Relaxed structures from a DFT study of these cases:
- cleavage on the (001) plane of P (Cmce); black-phosphorus-type structure, axes a < c < b
- the (001) surface of P (Cmce); black-phosphorus-type structure, axes a < c < b

They can include metastable forms, forms that only their symmetry keeps from distorting, and reference structures, such as a clean host or a free molecule. Many lattices were held, and may come from another functional. Learned potentials proposed many of the starting structures, and made any amorphous part.

A slab (16 P atoms), relaxed in r2SCAN+rVV10 with the first 4 atoms held:
16
Lattice="3.3001 0 0 1.6501 5.3403 0 0 0 29.6" pbc="T T F"
P 1.65 1.059 12.946
P 3.3 1.059 14.418
P 1.65 4.283 15.177
P 3.3 4.283 16.649
P 1.65 4.462 6.57
P 3.3 4.697 7.906
P 1.65 1.459 8.652
P 3.3 1.381 10.127
P 1.65 4.535 10.609
P 3.3 4.321 12.081
P 1.65 1.021 17.514
P 3.3 0.807 18.986
P 1.65 3.961 19.469
P 3.3 3.883 20.943
P 1.65 0.645 21.689
P 3.3 0.88 23.025

The crystal (P), relaxed in rev-vdW-DF2 with the lattice free:
{"group": "Cmce", "cell": {"a": 3.33, "b": 10.51, "c": 4.356}, "sites": [["P", "8f", 0, 0.103, 0.9219]]}

The crystal (P), relaxed in optB88-vdW with the lattice free:
{"group": "Cmce", "cell": {"a": 3.338, "b": 10.724, "c": 4.471}, "sites": [["P", "8f", 0, 0.1006, 0.0822]]}

A slab (32 P atoms), relaxed in r2SCAN+rVV10 with the first 8 atoms held:
32
Lattice="3.3001 0 0 0 10.6807 0 0 0 29.6" pbc="T T F"
P 1.65 1.058 12.945
P 0 6.399 12.945
P 0 1.058 14.417
P 1.65 6.399 14.417
P 1.65 4.282 15.177
P 0 9.622 15.177
P 0 4.282 16.649
P 1.65 9.622 16.649
P 1.65 4.483 6.553
P 0 9.824 6.553
P 0 4.709 7.891
P 1.65 10.049 7.891
P 1.65 1.468 8.647
P 0 6.808 8.647
P 0 1.386 10.121
P 1.65 6.726 10.121
P 1.65 4.54 10.604
P 0 9.881 10.604
P 0 4.324 12.075
P 1.65 9.664 12.075
P 1.65 1.016 17.519
P 0 6.357 17.519
P 0 0.8 18.99
P 1.65 6.14 18.99
P 1.65 3.954 19.473
P 0 9.295 19.473
P 0 3.873 20.947
P 1.65 9.213 20.947
P 1.65 0.631 21.703
P 0 5.972 21.703
P 0 0.857 23.042
P 1.65 6.198 23.042

A slab (32 P atoms), relaxed in r2SCAN+rVV10 with the first 8 atoms held:
32
Lattice="3.3001 0 0 0 10.6807 0 0 0 31.1" pbc="T T F"
P 1.65 4.282 13.704
P 3.3 9.622 13.704
P 3.3 4.282 15.176
P 1.65 9.622 15.176
P 1.65 1.058 15.936
P 3.3 6.399 15.936
P 3.3 1.058 17.408
P 1.65 6.399 17.408
P 1.65 10.435 6.875
P 1.65 8.154 6.977
P 3.3 0.45 8.19
P 3.3 7.535 8.35
P 1.65 4.64 9.086
P 3.3 9.4 9.583
P 3.3 4.346 10.472
P 1.65 9.39 11.056
P 1.65 0.976 11.447
P 3.3 6.371 11.485
P 3.3 1.069 12.936
P 1.65 6.401 12.952
P 1.65 4.28 18.16
P 3.3 9.612 18.176
P 3.3 4.31 19.627
P 1.65 9.704 19.665
P 1.65 1.291 20.055
P 3.3 6.334 20.639
P 3.3 1.281 21.529
P 1.65 6.04 22.026
P 3.3 3.145 22.762
P 3.3 10.23 22.922
P 1.65 2.527 24.135
P 1.65 0.246 24.237

A slab (32 P atoms), relaxed in r2SCAN+rVV10 with the first 8 atoms held:
32
Lattice="3.3001 0 0 0 10.6807 0 0 0 29.6" pbc="T T F"
P 1.649 1.058 12.945
P 3.299 6.399 12.945
P 3.299 1.058 14.417
P 1.649 6.399 14.417
P 1.649 4.282 15.177
P 3.299 9.622 15.177
P 3.299 4.282 16.649
P 1.649 9.622 16.649
P 1.649 5.265 6.045
P 3.299 4.356 7.187
P 3.299 7.966 7.263
P 1.649 0.334 8.203
P 3.299 6.112 8.525
P 1.649 8.803 8.542
P 3.299 0.792 9.64
P 1.649 6.412 10.008
P 1.649 4.243 10.731
P 3.299 9.509 10.777
P 3.299 4.264 12.208
P 1.649 9.609 12.233
P 1.649 1.071 17.361
P 3.299 6.417 17.386
P 3.299 1.172 18.817
P 1.649 6.437 18.863
P 1.649 4.268 19.586
P 3.299 9.889 19.954
P 1.649 1.878 21.052
P 3.299 4.569 21.069
P 1.649 10.346 21.391
P 3.299 2.714 22.331
P 3.299 6.324 22.407
P 1.649 5.416 23.549

A slab (32 P atoms), relaxed in r2SCAN+rVV10 with the first 8 atoms held:
32
Lattice="3.3001 0 0 0 10.6807 0 0 0 31.8" pbc="T T F"
P 3.297 4.282 14.417
P 1.647 9.622 14.417
P 1.647 1.058 15.177
P 3.297 6.399 15.177
P 3.297 1.058 16.649
P 1.647 6.399 16.649
P 1.647 4.282 17.409
P 3.297 9.622 17.409
P 1.647 2.505 7.404
P 3.297 10.233 8.334
P 1.647 4.578 8.416
P 3.297 1.759 8.694
P 1.647 9.79 9.774
P 3.297 4.169 9.894
P 3.297 6.324 10.635
P 1.647 1.128 10.794
P 1.647 6.368 12.11
P 3.297 1.101 12.264
P 1.647 4.271 12.946
P 3.297 9.644 12.939
P 3.297 4.303 18.885
P 1.647 9.608 18.88
P 3.297 6.44 19.564
P 1.647 1.02 19.727
P 1.647 6.457 21.034
P 3.297 0.967 21.202
P 3.297 9.489 21.935
P 1.647 4.432 22.04
P 3.297 7.077 23.128
P 1.647 9.897 23.413
P 3.297 4.869 23.482
P 1.647 7.823 24.419
